| Formula | Space group | System | Method | D(E) averaged from about 0.4 eV below to about 0.4 eV above EF [states/eV per atom] | Electron spin polarization in an energy window around EF [%] | Total magnetic moment per cell [μB] | Maximum site-projected spin moment [μB] |
|---|---|---|---|---|---|---|---|
| AlB2-type manganese diboride | P6/mmm, hexagonal | Mg_Mn center, substitution level 1/8 | GGA-PBEsol | 0.298 | 9.69 | 3.774 | 2.393 |